Calculated properties

crystal; symmetry; system; functional; remark; ΔEf [eV per atom]; lab value
Be1 Hg1 Te4 Zn2; I-42m; -; PBE; -; -0.2; -
cubic perovskite SrHfO3; -; -; PBE; -; -3.3; SrHfO3 (monoclinic): formation enthalpy = -1827 kJ/mol
C2 Ga1 Sc1 Zn1; P-4m2; -; PBEsol; -; 0.6; -
CoCu2Ni; Cm; -; PBE; doubtful: it includes the strain energy of another functional's geometry; 0.1; -
ordered Sn0.1Si0.9; I-4m2; -; vdW-DF-cx; doubtful: it includes the strain energy of another functional's geometry; 0.1; -
Ga1 S1; -; two-dimensional structure; PBEsol; -; -0.6; -
Bi1 Nb1 O6 Sr2; I4/m; -; PBEsol; -; -2.5; -
O4 Se1 Sn1; C2/c; -; PBEsol; -; -0.8; -
Pb3 Se7 Zr2; I4/mmm; -; PBE; doubtful: it includes the strain energy of another functional's geometry; -0.7; -
As1 Bi1 Se4; Cm; -; PBE; -; 0.0; -
F4 Pb1 Sr1; P4/nmm; -; PET-MAD-S 1.6+D3(BJ) (machine-learned potential); -; -3.3; -
AuCoO2; R-3m; -; LDA; doubtful: it includes the strain energy of another functional's geometry; -1.0; -
Hf1 Mo1 N1; I-4m2; -; PET-OMAD-S (machine-learned potential); -; -0.9; -
Al1 Bi1 O6 Sc2; R3; -; PBEsol; -; -2.9; -
Ag1 Cu2 Ti1; Fm-3m; -; PET-OMat-S (machine-learned potential); -; 0.0; -
Ge2 Sb1 Sc1 Se5; P3m1; -; MACE-MPA-0 (machine-learned potential); doubtful: it includes the strain energy of another functional's geometry; -0.6; -